Calculated properties

We ran r2SCAN+rVV10 on tetragonal SrPb2F6 [I4/mmm] and found that its formation energy is -3.00 eV/atom.

When rhombohedral ZnCd2MgO4 [R3m] is calculated with DFT (LDA), the formation energy is -1.59 eV/atom.

When orthorhombic Al4TaTi [F222] is calculated with PET-OMat-S (machine-learned potential), the formation energy is -0.16 eV/atom.

When trigonal Co3Rh2Ru [P3m1] is calculated with MACE-MPA-0 (machine-learned potential), the formation energy is 0.08 eV/atom.

When tetragonal Rb4HCl3 [I4/mmm] is calculated with PET-OMat-S (machine-learned potential), the formation energy is -1.60 eV/atom.

When orthorhombic Zn2Mg3O5 [Immm] is calculated with PBE+D3 (remark: doubtful: it includes the strain energy of another functional's geometry), the formation energy is -2.20 eV/atom.

We ran PET-OMat-S (machine-learned potential) on a 2D sheet of MoTaS2Se2 and found that its formation energy is -0.86 eV/atom.

When orthorhombic Ga9Co3Tb2 [Cmcm] is calculated with DFT-PBE, the formation energy is -0.48 eV/atom.

When tetragonal TiPbO2S [P4/mmm] is calculated with DFT-PBEsol, the formation energy is -1.78 eV/atom.

When cubic NiHfSi [F-43m] is calculated with PET-OMat-S+D3(BJ) (machine-learned potential), the formation energy is -0.84 eV/atom.

We ran PBE+D3(BJ) on Sb2Sc2Se3Te3 [Pm] and found that its formation energy is -0.73 eV/atom.

When rhombohedral AlGaSc2O6 [R3] is calculated with MACE-MPA-0 (machine-learned potential), the formation energy is -3.09 eV/atom.

When monoclinic AgCuNiPd [Cm] is calculated with SevenNet-l3i5 (machine-learned potential), the formation energy is 0.10 eV/atom.

We ran rVV10 on r-boron nitride and found that its formation energy is -1.32 eV/atom. Experiment gives it a formation enthalpy of -247.6 kJ/mol, or -1.283 eV/atom (r-BN (rhombohedral), 298 K, derived from measured w-BN to r-BN transformation enthalpy, transformation enthalpy calorimetry).

We ran SevenNet-l3i5 (machine-learned potential) on a 2D sheet of GeBi2SeTe3 and found that its formation energy is -0.23 eV/atom.

When ScAlSe2Te [R3m] is calculated with PBE+D3(BJ), the formation energy is -1.04 eV/atom.